Computed values

PBEsol predicts that a neutral Mn vacancy (site 2 of 3) in Mn5Al in Cmmm (36-atom cell) (remark: doubtful) has a mean outward shift of the defect site's first shell of neighbours of -0.091 Å and a largest shift of a host atom of 0.186 Å.
r²SCAN gives Zr_Sn in tetragonal strontium orthostannate (Sr2SnO4) in P42/ncm, #138 (1 in every 4 substituted) a lattice constant a of 5.793 Å, a lattice constant c of 12.53 Å, a mean distance from the doped site to its 6 nearest neighbours of 2.082 Å and a change in volume per atom of 0.907 %.
PBEsol gives the orthorhombic Y2Al(0 0 1) surface in Pnma, #62 (film 9.4 angstroms in thickness) a density of states within about 0.2 eV of the Fermi level of 1.177 states/eV per atom.
PBEsol predicts that tetragonal ZnAl2Se2S2 in P-42m, #111 has an elastic Debye temperature of 333.2 K.
HSE12 predicts that tetragonal Ti4Zr2CoRh5 in I4/mmm, #139 has a computed band gap of 0.00 eV.
mTASK predicts that Cr_Al in G-phase MnAl12 (1 in every 24 substituted) (remark: doubtful: the cells may be in different spin or electronic states, so their differences needn't come from the stated change) has a density of states within about 0.4 eV of the Fermi level of 0.355 states/eV per atom and a net spin moment of the cell of 6.887 μB.
r²SCAN+rVV10 gives Co_Ru in tetragonal Ru2Al3 in I4/mmm, #139 (1 in every 10 substituted) a density of states within about 0.4 eV of the Fermi level of 0.255 states/eV per atom.
MS-PBEl predicts that I_Te (site 5 of 7) in triclinic MgCd5HgTe7 in P1, #1 (1 in every 14 substituted) (remark: doubtful: it includes the strain energy of another functional's geometry) has a substitution energy of 0.82 eV.